Simulation summary

La substituting for Zr paired with an O vacancy at the 180° domain wall on (100) in polar orthorhombic (Pca2₁) ZrO₂, with the tetragonal pattern reversed and the polar layers in register, charge +1, defect at (0, 0, 0) and (-0.25, -0.25, 0.25) of the non-polar parent's cell, 3-fold O site, one defect per 51 Å² of wall, wall moving with oxygen crossing the cation plane | LDA on r2SCAN+rVV10 geometries (remark: not checked against measurements) | Eb of the pristine domain wall (same wall area): 0.103 eV
Si-doped 180° (010) domain wall (Si on the Hf site) in the polar orthorhombic Pca2_1 phase of HfO₂, with the tetragonal pattern reversed and the polar layers in register, which is locally Pbca, at -2% biaxial strain across the polar axis, charge 0, defect at (0, 0, 0) of the non-polar parent's cell, one defect per 52 Å² of wall, wall moving with oxygen crossing the cation plane | HSE06 on r2SCAN+rVV10 geometries (remark: not checked against measurements) | Eb of the pristine domain wall (same wall area): 0.831 eV
Fe on the Zn site at the 180° domain boundary on the (213̄0) plane in wurtzite ZnO, an IDB* with a kink every 2½ cells, whose step moves those kinks, charge +1, one defect per 89 Å² of wall | HSE06 on r2SCAN+rVV10 geometries (remark: not checked against measurements) | Eb of the pristine domain wall (same wall area): 0.486 eV
Nb in place of Hf at the 180° domain wall on (100) in polar orthorhombic (Pca21) HfO2, with the tetragonal pattern reversed and the polar layers in register, charge +1, defect at (0, 0, 0) of the non-polar parent's cell, one defect per 51 Å² of wall, wall moving with oxygen crossing the cation plane | LDA on r2SCAN+rVV10 geometries (remark: not checked against measurements) | Eb of the pristine domain wall (same wall area): 0.124 eV